Formula & Space group & Case & Functional & Remark & Result \\
\hline
FeSbO$_4$ & I4$_1$md & +2.4% biaxial strain in (001), no Poisson relaxation & HSE03 & - & theoretical VBM–CBM gap 2.50 eV \\
wurtzite InN & P63mc & +1.5% shear strain between [11-20] and [1-100] & DFT (r2SCAN) & - & strain energy 0.621 meV atom⁻¹; σ$_{shear}$ 0.848 GPa \\
Zr2VS4Se2 & P3m1 & at 6 GPa & r2SCAN+rVV10 & - & DOS within ~0.2 eV of E$_F$ 0.277 states/eV per atom; spin polarization ratio near the Fermi energy 2.24 %; largest local spin magnetic moment μ$_{spin}$ 1.128 Bohr magnetons \\
MgSr$_2$O$_2$I$_2$ & C2/m & biaxially strained by -1% in the (001) plane & PET-OMat-S (machine-learned potential) & - & cell volume per atom 25.4 Å^3/atom \\
In$_{12}$NiCo$_3$ & Amm2 & at 1.5 GPa & DFT (r2SCAN) & - & cell volume per atom 20.3 Å^3/atom \\
Au$_4$W & I4/m & - & SevenNet-l3i5 (machine-learned potential) & - & formation energy from the elements 0.39 eV/atom \\
C12H12S4 & P21/c & - & r2SCAN+D3(BJ) & - & shortest C nearest-neighbour distance 1.089 Å; largest C–ligand distance in the first coordination shell 1.493 Å \\
Ni$_2$PdPtFe$_6$ & P4mm & - & DFT (PBEsol) & - & lowest Γ-point phonon frequency excluding acoustic modes (imaginary reported as negative) 54.66 cm⁻¹ \\
Zn$_7$Rh & Fm-3m & - & DFT-LDA & doubtful & DOS within ~0.2 eV of E$_F$ 0.311 states/eV per atom \\
FeBa$_2$F$_6$ & I4/mmm & collinear AFM, moments changing sign from one (001) plane to the next & DFT (PBEsol) & - & theoretical VBM–CBM gap 0.00 eV \\
α-GaCuO$_2$ & - & +2.25% shear deformation between [1-100] and [0001] & hybrid DFT (HSE06) & - & effective mass of electrons 0.46 m0 \\
CuNa$_4$Cl$_5$ & R3m & - & hybrid DFT (HSE06) & - & mass density 2.003 g cm⁻³; mean distance to the closest neighbouring atom 2.575 Å; cell parameter a 4.233 Å; lattice parameter c 53.34 Å; average distance from the Na site to its 4 nearest neighbors 2.659 Å \\